r2SCAN+rVV10 predicts that P63/mmc Zr(0001) on Cmcm InVO4(010) has a shortest film–substrate distance of 2.07 Å and an interface dipole Δ of -1.96 eV.

r2SCAN+rVV10 predicts that Fm-3m Pd(100) on Pnma SrZrO3(101) has a shortest film–substrate distance of 2.11 Å and an interface dipole Δ of 1.19 eV.